{"compound": "BaRhCu2", "space_group": "R3m", "method": "anisotropic Eliashberg theory in r2SCAN", "superconducting transition temperature from anisotropic Eliashberg theory with the r2SCAN functional [K]": 0.0}
{"compound": "tetragonal Ga3NiGd", "space_group": "I4mm, #107", "method": "Meep, on r2SCAN", "WGP ER (λ = 193 nm) [dB]": 15.0, "transmission of the wire grid at 193 nm [%]": 31}
{"compound": "ScTe", "space_group": "P63/mmc", "method": "Ziman's formula (on r2SCAN's electron-phonon coupling, with PBEsol's spin-orbit correction)", "relative increase in electron-phonon resistivity with temperature at 300 K in r²SCAN (spin-orbit correction included, if any) [% per K]": 0.357}
{"compound": "trigonal holmium oxysulfide(01-11)", "space_group": "P-3m1, #164", "method": "r2SCAN+rVV10", "remark": "4f levels left out", "ionisation energy [eV]": 5.5}
{"compound": "U2Co3Ge", "space_group": "P63/mmc", "method": "r2SCAN", "remark": "the magnetic order is undecided", "net magnetic moment μ [μB/atom]": 0.0}
{"compound": "Ti3MoAl2", "space_group": "P-3m1", "method": "r2SCAN", "bulk modulus K [GPa]": 146}
{"compound": "triclinic TlSeS2", "space_group": "P1, #1", "method": "Boltzmann equation in r2SCAN+rVV10", "mean relative phonon linewidth at 300 K (BTE, r2SCAN) [%]": 15.30}
{"compound": "cubic Al4HfMg", "space_group": "F-43m, #216", "method": "r2SCAN", "net magnetic moment μ [μB/atom]": 0.0}
{"compound": "monoclinic manganese(IV) selenite", "space_group": "P21/c, #14", "method": "r2SCAN", "net magnetic moment μ [μB/atom]": 0.0}
{"compound": "fresnoite-type V3Tl2O8", "method": "r2SCAN+U", "bulk modulus K [GPa]": 42}
{"compound": "Cu6MoO8", "space_group": "R-3", "method": "r2SCAN+U", "net magnetic moment μ [μB/atom]": 0.0}
{"compound": "triclinic Mn5OF11", "space_group": "P1, #1", "method": "Boltzmann equation in r2SCAN+U", "remark": "without scattering by spins", "ratio of the largest to the smallest principal lattice thermal conductivity at 300 K in r2SCAN with a Hubbard U correction": 1.64, "smallest eigenvalue of the κ_lat tensor (r2SCAN+U, T = 300 K) [W m-1 K-1]": 1.02, "κl,avg (300 K, phonon BTE, r2SCAN+U) [W m-1 K-1]": 1.36}
{"compound": "MnWO4", "space_group": "P2/c", "method": "Boltzmann equation in r2SCAN+U", "remark": "without scattering by spins", "ratio of the largest to the smallest principal lattice thermal conductivity at 300 K in r2SCAN with a Hubbard U correction": 2.13, "smallest eigenvalue of the κ_lat tensor (r2SCAN+U, T = 300 K) [W m-1 K-1]": 3.61, "κl,avg (300 K, phonon BTE, r2SCAN+U) [W m-1 K-1]": 5.44}
{"compound": "rhombohedral aluminium monoselenide", "space_group": "R3m, #160", "method": "r2SCAN+D4", "shear modulus μ [GPa]": 18, "Young's modulus of elasticity [GPa]": 44}
{"compound": "TaMo2O6", "space_group": "P42/mnm", "method": "r2SCAN", "bulk modulus K [GPa]": 233}
{"compound": "monoclinic ZnCu2SiSe3S", "space_group": "Cm, #8", "method": "strained cells' levels (r2SCAN, without spin-orbit coupling)", "deformation potential Ξ of the conduction band [eV]": 6.4}
{"compound": "cubic Sn6Cu23", "space_group": "Fm-3m, #225", "method": "r2SCAN, with independent particles", "thin-film extinction coefficient (k) at λ = 365 nm": 2.92, "real part of the film's complex refractive index at 365 nm": 1.83}
{"compound": "tetragonal Ag3Zr2", "space_group": "P4/nmm, #129", "method": "r2SCAN", "bulk modulus K [GPa]": 119}
{"compound": "hexagonal Al4ZnBa3", "space_group": "P63mc, #186", "method": "r2SCAN", "shear modulus μ [GPa]": 17, "Young's modulus of elasticity [GPa]": 44}
{"compound": "trigonal AgRh2", "space_group": "P-3m1, #164", "method": "r2SCAN", "net magnetic moment μ [μB/atom]": 0.0}
{"compound": "triclinic PdTeCl2", "space_group": "P-1, #2", "method": "r2SCAN+rVV10", "bulk modulus K [GPa]": 26}
{"compound": "monoclinic MoTa12O33", "space_group": "C2, #5", "method": "r2SCAN+rVV10", "net magnetic moment μ [μB/atom]": 0.0}
{"compound": "BaGa2O4", "space_group": "P63", "system": "(10-10) surface", "method": "r2SCAN", "surface formation energy [J/m2]": 1.2}
{"compound": "NiRhSn4", "space_group": "P4/mmm", "system": "gap: HSE06, wavelength: 228, period: 100, width: 30, height: 150", "method": "r2SCAN, with independent particles", "real part of the film's complex refractive index at 228 nm": 1.35, "thin-film extinction coefficient (k) at λ = 228 nm": 2.86}